InSe (P-3m1) by hybrid DFT (HSE06) => calculated minimum vertical gap between the valence and conduction bands 0.99 eV [observed: InSe (layered): smallest direct gap = 1.42 eV (optical)]